First-principles data

HSE06 run on InBPAs (space group Pmm2) finished: calculated band gap E_g = 0.00 eV
r2SCAN+D3(BJ) run on MgTe (magnesium telluride) (space group R-3m), uniaxial strain ∥ [11-20]: +1% finished: ΔE vs. the undeformed cell = 0.358 meV/atom, tension-positive uniaxial stress = 0.348 GPa
PBEsol run on ScTaMo4 intermetallic (space group F-43m) finished: E_form = -0.02 eV atom⁻¹
HISS run on Sn2PbGeSe2Te2 (space group Pm), +0.8% biaxial strain in the (001) plane finished: calculated band gap E_g = 0.74 eV
PET-MAD-S 1.6 (machine-learned potential) run on B4P2AsSb (space group P-4m2) (remark: without LO-TO splitting) finished: highest-frequency Γ mode without LO–TO splitting = 766 cm^-1
PBEsol run on lithium calcium nitride (Li4CaN2) (space group I41/amd) finished: elastic tensor component C13 = 28.97 GPa, elastic tensor component C33 = 120.3 GPa, elastic tensor component C44 = 27.83 GPa, ν_H = 0.257, longitudinal sound velocity v_l (polycrystalline) = 7.815 km/s, polycrystalline transverse sound velocity = 4.468 km/s
r2SCAN+D3(BJ)-ATM run on BiTaO4 (bismuth tantalate) (space group I41/a) finished: static dielectric constant ε_0 = 35.8 [expt.: BiTaO4 (phase not stated): static permittivity 43.5 (ceramic, microwave frequency)]
PET-OMat-S (machine-learned potential) run on Sr4N2BrI (space group R-3m) finished: average volume per atom = 26.3 Å³/atom